First-principles data

Crystal, Space group, Theory, First-step weight loss due to O2 release [%]
LiTlO2, I41/amd, r2SCAN meta-GGA, 3.9